formula & symmetry & case & theory & remark & result \\
\hline
Sc,H-codoped polar orthorhombic HfO2 (Pca2₁) with Sc on 3.12% of cation sites and H on 1.56% of anion sites & - & zero stress, single Hf31ScO63H SQS, homogeneous polarization switching via the tetragonal phase & r²SCAN+rVV10 & this method missed its lab check; real films switch at far lower fields & intrinsic coercive field from the path's steepest slope (forward) 19.0 MV/cm; intrinsic coercive field from the path's steepest slope (backward) 18.4 MV/cm \\
Al4AsSb3 & P-43m & interstitial phosphorus atom, alloy with ordered site occupancies & r²SCAN+rVV10 with HSE06 band edges & a lower state may be missing; a further charge may be stable & lowest stable charge -1 e \\
an extra Co atom in amorphous Ta3N5 & - & Fermi level at mid-gap & DD-PBE0 on r²SCAN geometries & not checked against measurements; a learned potential made the glass & most stable charge state 2 e \\
hydroxylated α-cristobalite SiO2(101) (single silanols, 4.9 OH/nm²) & - & band of the antisymmetric Ir-C stretch of CH bonded to two C and Ir (mixed with the rock of CH2 bonded to two C; the lower in wavenumber of 2 such; one mode per cell) at the reacting site after the step O-H* + Ir(EtCp)(cod) → O-Ir(cod)* + EtCpH (cod = 1,5-cyclooctadiene), slab model with a cell area of 1.6 nm² & r²SCAN+rVV10 & the product may have lower forms & mean length of the stretching bonds 2.075 Å; Cartesian force constant between the bond's two atoms (along the bond) 9.5 eV/Å²; share of the named motion in the band 44 % \\
antipolar orthorhombic (Pbca) ZrO2 with Se on 3.12% of the anion sites & - & stress-free, Zr32O62Se2 cell & HSE06 on r²SCAN+rVV10 geometries & not checked against measurements & computed band gap (counting any defect levels) 3.01 eV \\
C on Hf's site near the interface of monoclinic HfO2(001) on amorphous SiO2 & - & site 0.4 Å inside monoclinic HfO2, counted from interface 2, coordinated to 7 O & DFT-r2SCAN & one site in one model; a metastable level in HSE06; includes a wider rearrangement of the stack; the same calculation in HSE06 missed its lab check & transition level above valence band of monoclinic HfO2 (+1/0) 0.42 eV \\
pristine (111) facet of Al & - & ordered monolayer of the phosphonic acid C12H24F3O3P (R-PO(OH)2 → RPO3H* + ½ H2, R = 12,12,12-trifluorododecyl), molecules packed at 4.15 per nm², 2 to a cell & rev-vdW-DF2 & - & number of gauche bonds in the tails 0 per cell; mean number of bonds to the surface 2 per molecule; mean bond length from the molecule's O to the surface's Al 1.95 Å \\
the aqueous cleavage of the Ge-Si bond of GeH2(SiH3)-SiH3 (a cluster model of SiGe) by HF & - & no further explicit waters, etchant at 1 mol/L, direct path with no adduct & LC-ωPBE-D3(BJ)/SMD//B3LYP-D4 & this method missed its lab check; ωB97M-V's barriers for Ge and SiGe are far above those from measured etch rates & Gibbs energy barrier at 25 °C (largest rise from the reactants or any minimum reached first) 200.2 kJ/mol; log10 of the Eyring rate per bond in s⁻¹ (25 °C, 1 mol/L of etchant) -22.3 \\
conversion of adsorbed Cu(acac)2 into adsorbed Cu(acac) plus adsorbed acac on Al-terminated θ-CuAl2(001) covered beforehand with 5.5 C2H5 per nm² & - & 1.83 nm² cell, acac: acetylacetonate & rev-vdW-DF2 & this method missed its lab check on clean surfaces' barriers; the surface itself rearranges; the layer rearranges into a higher form than its reference, and a lower one may exist; an adsorbed state may be short-lived; it may split as it lands & activation barrier from the adsorbed reactant 0.07 eV \\
a-Al2O3 on a-InGaZnO4 & - & Al atom (bonded to 4 O at 1.77 to 1.85 Å and 1 Cl at 2.36 Å; bonded to the added Cl; 0.3 Å into the amorphous InGaZnO4 from the interface) at an O vacancy with added 2 Cl (charge 0; 0.4 Å into the amorphous InGaZnO4 from the interface) in a stack & HSE06 ΔSCF & atoms' shifts narrowly missed their lab check; one small model of the interface; includes a wider rearrangement of the stack; the frozen core made Al's shifts 12% off in test molecules & core-level Al 2p binding-energy shift (relative to the same atom without the defect) 0.18 eV \\
cubic O3Y2 & Ia-3 & hydrogen–aluminum defect pair (H_i–Al_Y), charge +1, on the Y site with 6 O at 2.25 to 2.33 Å, atom: Y with 6 O at 2.22 to 2.46 Å, 4.0 Å from the defect & r²SCAN ΔSCF & such values missed their lab check, which had only other elements & core-level Y 3d binding-energy shift (relative to the same site in the perfect crystal) 0.56 eV; core-level Y 3d binding-energy shift (relative to the mean over Y's sites in the perfect crystal) 0.53 eV; initial-state part of the Y 3d shift (relative to the same site in the perfect crystal) 0.57 eV; final-state (screening) part of the Y 3d shift (relative to the same site in the perfect crystal) -0.01 eV \\
otherwise adsorbate-free InN(10-10) surface & - & reaction CH3* + H* → CH4(g) (recombinative desorption) at two bonded surface atoms (In-CH3 and N-H), 1.61 nm² simulation cell & transition-state theory on r²SCAN+rVV10 & this method missed its lab check on barriers & log10 of the rate constant of crossing the barrier in s⁻¹ (400 °C) -3.8; log10 of the rate constant of crossing the barrier in s⁻¹ (550 °C) -0.7; log10 of the rate constant of crossing the barrier in s⁻¹ (700 °C) 1.4 \\
HfCp(NMe2)3 adsorbed on bare Rh (111) & - & undissociated, 1.01 molecules/nm² & r²SCAN+rVV10 & partly dissociated, with a bond stretched by over 18% & shortest bond from adsorbate Hf to surface Rh 2.62 Å; shortest bond from adsorbate C to surface Rh 2.05 Å; largest change in Hf-C bond length on adsorption 2.435 Å; largest change in C-C bond length on adsorption 0.098 Å; largest change in Hf-N bond length on adsorption 0.093 Å \\
4H-CSi & - & vacancy–fluorine defect pair (V_C–F_C), C(k) and C(k) sites, total magnetization 0 μ_B (q = +1) and 1 μ_B (q = 0), metastable structure at q = +1 & HISS & one vibration describes it poorly; such barriers missed their lab check, and real ones can be far lower & Marcus capture barrier (hole capture at charge 0) 0.94 eV \\
(111) surface of platinum with 25% of its fcc hollows occupied by oxygen in a 2×2 superstructure & - & O atom (in C9H9O3Ru; bonded to C; O-C 1.14 Å) of the adsorbed product of the step Ru(dmbd)(CO)3 → C9H9O3Ru* + H* (Ru(dmbd)(CO)3 dissociates at a C-H bond of one of the diene's methyls; dmbd = 2,3-dimethylbutadiene), coverage 0.94 × 10¹⁴ cm⁻² & r²SCAN ΔSCF on r²SCAN+rVV10 geometries & not checked against measurements; the program warned about the relaxation's electronic state; the product may have lower forms & core-level O 1s binding-energy shift (relative to O bonded to C in gaseous Ru(dmbd)(CO)3, after adding the adsorbate-free surface's work function) -0.65 eV; initial-state part of the O 1s shift (relative to O bonded to C in gaseous Ru(dmbd)(CO)3, after adding the adsorbate-free surface's work function) 1.30 eV; final-state (screening) part of the O 1s shift (relative to O bonded to C in gaseous Ru(dmbd)(CO)3, after adding the adsorbate-free surface's work function) -1.95 eV \\
surface reaction CH3CH(CH3)OH* → CH3CH(CH3)O* + H* over Mo(110) in the presence of 2.3 adsorbed acac groups per nm² & - & 1.75 nm² cell, acac: acetylacetonate & optB88-vdW//rev-vdW-DF2 & the same calculation in rev-vdW-DF2 missed its lab check on clean surfaces' barriers; the layer has a lower arrangement that the search missed; any barrier to entering the layer is left out & energy of the transition state relative to the gas-phase reactant -0.47 eV \\
amorphous In-Ga oxide (In:Ga = 1:1) & - & O atom (bonded to 1 In and 2 Ga; 2.49 Å from the defect) at an O vacancy holding two H (charge 0; as two H on metals; the missing O was bonded to 3 Ga; nearest metals Ga at 1.6 Å, Ga at 2.1 Å, Ga at 2.4 Å, In at 3.3 Å and Ga at 3.4 Å) & HSE06 on r²SCAN geometries & such values missed their lab check; a learned potential made the glass; includes a lasting rearrangement of the glass & quadrupole coupling C_Q of ¹⁷O 6.10 MHz \\
gaseous Ge(MeCp)2 & - & name: bis(methylcyclopentadienyl)germanium & binary-encounter-Bethe (BEB) theory on G0W0 levels//ωB97X-D3(BJ) & not checked against measurements & total electron-impact ionization cross section at 50 eV 34.0 Å²; total electron-impact ionization cross section at 70 eV 35.1 Å²; total electron-impact ionization cross section at 100 eV 33.5 Å²; total electron-impact ionization cross section at 200 eV 25.9 Å²; total electron-impact ionization cross section at 500 eV 14.9 Å²; total electron-impact ionization cross section at 1000 eV 8.94 Å² \\
wurtzite AlN & P63mc & magnesium–magnesium defect pair (Mg_Al–Mg_Al), charge 0, spin 1, about Cs symmetry, nucleus: Al with 4 N at 1.89 to 1.90 Å, 5.76 Å from the atom with the most spin & DD-PBE0 on HSE06 geometries & - & quadrupole coupling eQVzz/h of ²⁷Al 1.15 MHz; net spin on the atom (in its Voronoi cell) -0.004 electrons \\
the aqueous cleavage of the Si-O bond of Si(OSiH3)F2-OSiH3 (a cluster model of SiO2) by H3PO4 & - & 1 further explicit water, etchant at 1 mol/L, associative path & PBE0-D3(BJ)/SMD//B3LYP-D4 & this method missed its lab check & Gibbs energy barrier at 25 °C (largest rise from the reactants or any minimum reached first) 50.3 kJ/mol; log10 of the Eyring rate per bond in s⁻¹ (25 °C, 1 mol/L of etchant) 4.0 \\
hydroxylated β-Ga2O3(010), with 5.8 terminal OH and 5.8 bridging OH per nm² & - & reaction O-InEt2* + H2O → O-InEt(OH)* + C2H6 (co-reactant's ligand exchange; following O-H* + InEt3 → O-InEt2* + C2H6; the grafted In is bonded to one O and two OH of the surface), 1.37 nm² cell & RPBE//r²SCAN+rVV10 & not checked against measurements & adsorption energy before reaction (negative if bound) -0.21 eV; reaction energy (from the separated reactants to the separated products) -1.26 eV; reaction energy (from the separated reactants to the separated products, at the best site found) -1.99 eV; reaction energy (from the separated reactants to the adsorbed products, before desorption) -1.05 eV; desorption energy of the gaseous product -0.20 eV \\
tetragonal rutile O2Sn & - & scandium substitutional on tin, charge 0, spin 1/2, about Cs symmetry, nucleus: Sn with 6 O at 2.05 to 2.07 Å, 4.84 Å from the atom with the most spin, mean of 2 alike & PBEsol on HSE06 geometries & the isotropic part lacks core polarization & isotropic ¹¹⁹Sn hyperfine coupling a 27.9 MHz; axial ¹¹⁹Sn hyperfine coupling b (A∥ = a + 2b) -0.21 MHz \\
NbCl5* + Si* → NbCl4* + SiCl* on Si-terminated NbSi2(10-12) with a Si precoverage of 13.7 per nm² & - & periodic surface cell of 1.53 square nanometres & r²SCAN+rVV10//rev-vdW-DF2 & the same calculation in rev-vdW-DF2 missed its lab check on clean surfaces' barriers; a ligand has nearly left the adsorbed molecule; the surface itself rearranges; the layer has a lower arrangement that the search missed & activation barrier from the separately adsorbed reactants 0.96 eV \\
reaction Co(Me-amd)* + H* → Co* + HMe-amd* on Co/Si-terminated CoSi2(110) & - & HMe-amd: N,N'-dimethylacetamidine, Me-amd: N,N'-dimethylacetamidinate & harmonic transition-state theory on rev-vdW-DF2 & this method missed its lab check on barriers & log10 of the forward rate constant in s⁻¹ (200 °C, per site at unit coverages) 2.5; log10 of the forward rate constant in s⁻¹ (300 °C, per site at unit coverages) 4.3; log10 of the forward rate constant in s⁻¹ (400 °C, per site at unit coverages) 5.7; log10 of the backward rate constant in s⁻¹ (300 °C, per site at unit coverages) 4.1 \\